Simulation summary

Compound  Symmetry  System  Method  Result
Ni3Ag2CuSn2  Pm  -  OFR2  computed band gap 0.00 eV
SmTeF  P4/nmm  -  DFT-PBEsol  density of states within about 0.2 eV of the Fermi energy 3.511 states/eV per atom; spin polarization near EF 86.88 %; maximum local spin moment 5.303 μ_B
Zr3TiS8  R-3m  at 4 GPa  HSE06+D3  volume per atom 20.4 A^3/atom
AsS  C2/c  at 4.5 GPa  evGW0@r2SCAN  computed minimum vertical band gap 1.753 eV